{"formula": "B2 ThSb", "case": "(110) face, film thickness 16.2 Å", "xc": "DFT (PBEsol)", "surface energy per unit area [J/m^2]": 0.89}
{"formula": "Mo₂VReS₈", "sg": "Cm", "xc": "r2SCAN+rVV10", "density of states within about 0.4 eV of the Fermi energy [states/eV per atom]": 0.386}
{"formula": "W5Si3", "sg": "C2/c", "case": "Zr substituting for W (15-fold site), 1 in 20", "xc": "DFT (PBEsol)", "substitution energy E_sub [eV]": -1.18}
{"formula": "MgV₅Ru₆", "sg": "Immm", "case": "(001) face, film thickness 12.6 Å", "xc": "HSE12s", "calculated bandgap energy [eV]": 0.00}
{"formula": "La₃GaC", "sg": "C2/m", "xc": "TM", "density of states within about 0.4 eV of the Fermi energy [states/eV per atom]": 0.853}
{"formula": "Ga4N3As", "sg": "Pm", "case": "neutral Ga vacancy (site 7 of 8), 32-atom cell, from the pure elements", "xc": "WC", "remark": "doubtful: it includes the strain energy of another functional's geometry", "defect formation energy [eV]": 1.34}
{"formula": "Sc₅SiSe₂S₂", "sg": "C2/m", "xc": "AM05", "remark": "doubtful: it includes the strain energy of another functional's geometry", "formation energy per atom [eV per atom]": -1.57}
{"formula": "RbAgS₃", "sg": "C2/c", "xc": "r2SCAN+SOC", "remark": "doubtful: it includes the strain energy of another functional's geometry", "formation energy per atom [eV per atom]": -0.52}
{"formula": "CoCu₄Al₅", "sg": "C2/m", "xc": "SevenNet-0 (machine-learned potential)", "Voigt–Reuss–Hill shear modulus [GPa]": 34.28, "modulus of elasticity (Hill average) [GPa]": 92.92, "Voigt-Reuss-Hill Poisson ratio ν_VRH": 0.355, "aggregate compressional wave velocity VP [km s⁻¹]": 5.294, "shear sound speed (polycrystalline) [km s⁻¹]": 2.508, "Debye temperature derived from elastic moduli [K]": 351.5}
{"formula": "stillwellite-type SrBPO₅", "case": "point defect Hᵢ⁰, 24-atom simulation cell, with respect to the elemental phases", "xc": "DFT (PBEsol)", "defect formation energy [eV]": 2.72}
{"formula": "Cs2RuCl6", "sg": "Fm-3m", "case": "(110) surface, 10.7 Å film", "xc": "DFT (PBEsol)", "surface energy per unit area [J/m^2]": 0.11}
{"formula": "Cs2H2SSe", "sg": "P-1", "xc": "r2SCAN meta-GGA", "atomic volume [Å^3/atom]": 32.8}
{"formula": "Ta₂CrB₆", "sg": "P6/mmm", "case": "point defect V_Cr⁰, 36-atom simulation cell, with respect to the elemental phases", "xc": "DFT-LDA", "remark": "doubtful: it includes the strain energy of another functional's geometry", "defect formation energy [eV]": 0.29}
{"formula": "Au₆Ag₂Ge", "sg": "Cmmm", "xc": "optB88-vdW", "remark": "doubtful: the cell's symmetry or starting geometry may have kept it from a lower structure", "density of states within about 0.4 eV of the Fermi energy [states/eV per atom]": 0.336}
{"formula": "Ba₂SiO₂S₂", "sg": "P2₁/m", "case": "(010) face, film thickness 12.1 Å", "xc": "MS-PBEl", "calculated bandgap energy [eV]": 3.85}
{"formula": "Ca6Pd2Ge", "sg": "P31m", "case": "Ag substituting for Pd, 1 in 6", "xc": "HSE06 hybrid DFT", "density of states within about 0.4 eV of the Fermi energy [states/eV per atom]": 0.460}